formula	case	theory	remark	estimated outward translational energy of the desorbed O atom after a recoil of 10.63 eV [eV]	estimated outward translational energy of the desorbed O atom after a recoil of 11.21 eV [eV]	estimated outward translational energy of the desorbed O atom after a recoil of 12.25 eV [eV]
O-modified Al(110) (4.4 O nm⁻² added to the bare surface)	recoil ejection of O from the surface, oxygen at the very top of the slab, attached through 2 O–Al bonds, recoiling perpendicularly outward, 0 K, 0.90 nm² cell	r2SCAN molecular dynamics	not checked against measurements	0.05	1.24	2.68